Calculations on DyTl in No. 221 with r²SCAN yield an interband part of Im ε(ω) at a photon energy of 0.5 eV of 18, an interband part of Im ε(ω) at a photon energy of 0.75 eV of 34, an interband part of Im ε(ω) at a photon energy of 1 eV of 48, an interband part of Im ε(ω) at a photon energy of 1.25 eV of 40, an interband part of Im ε(ω) at a photon energy of 1.5 eV of 30 and an interband part of Im ε(ω) at a photon energy of 2 eV of 25. Calculations on Sc3As in No. 62 with r²SCAN yield an interband part of Im ε(ω) at a photon energy of 0.5 eV of 44, an interband part of Im ε(ω) at a photon energy of 0.75 eV of 37, an interband part of Im ε(ω) at a photon energy of 1 eV of 30, an interband part of Im ε(ω) at a photon energy of 1.25 eV of 23, an interband part of Im ε(ω) at a photon energy of 1.5 eV of 21 and an interband part of Im ε(ω) at a photon energy of 2 eV of 15. Calculations on BaPd2InSb in No. 129 with r²SCAN yield an interband part of Im ε(ω) at a photon energy of 3 eV of 6.2 and an interband part of Im ε(ω) at a photon energy of 5 eV of 5.8. Calculations on BaAg3Te3 in No. 176 with r2SCAN+rVV10 yield an interband part of Im ε(ω) at a photon energy of 3 eV of 7.0 and an interband part of Im ε(ω) at a photon energy of 5 eV of 7.8. With r²SCAN, we obtain for VRhAu in No. 63 an interband part of Im ε(ω) at a photon energy of 0.5 eV of 57, an interband part of Im ε(ω) at a photon energy of 0.75 eV of 40, an interband part of Im ε(ω) at a photon energy of 1 eV of 31, an interband part of Im ε(ω) at a photon energy of 1.25 eV of 33, an interband part of Im ε(ω) at a photon energy of 1.5 eV of 40 and an interband part of Im ε(ω) at a photon energy of 2 eV of 36. Calculations on Mg4Al3 in No. 12 with r²SCAN yield an interband part of Im ε(ω) at a photon energy of 3 eV of 5.1 and an interband part of Im ε(ω) at a photon energy of 5 eV of 1.0. Calculations on Pt9Zn2Ga in No. 123 with r²SCAN yield an interband part of Im ε(ω) at a photon energy of 3 eV of 14 and an interband part of Im ε(ω) at a photon energy of 5 eV of 5.7. With r²SCAN, we obtain for SrScIr4 in No. 216 an interband part of Im ε(ω) at a photon energy of 3 eV of 10 and an interband part of Im ε(ω) at a photon energy of 5 eV of 5.6.